Calculated properties

We ran transition-state theory on rev-vdW-DF2//r²SCAN+rVV10 (no better than guessing on published processes) on the initial uptake of bis(cyclopentadienyl)ruthenium after the inhibitor acetic acid (100 Pa; a layer with a one-molecule gap in each cell wherever it stays, which leaves SiOCH with none) on Cu(111) (bare) versus SiOCH, represented by methylated amorphous SiO$_{2}$ with 2.8 Si–CH$_{3}$ and 1.4 OH per nm² (precursor partial pressure 10 Pa) (remark: this method missed its lab check on sticking probabilities; first steps on ideal surfaces, not a film's selectivity; one patch of a glass that a learned potential made; the slab may have a lower form; this approach missed its lab check on selectivity; uptake on Cu(111) is rough; uptake on SiOCH may be too low) and found that its log10 of the uptake rate on Cu(111) over that on SiOCH (150 °C) is -6.8, its log10 of the uptake rate on Cu(111) over that on SiOCH (250 °C) is -6.3 and its log10 of the uptake rate on Cu(111) over that on SiOCH (350 °C) is 8.5.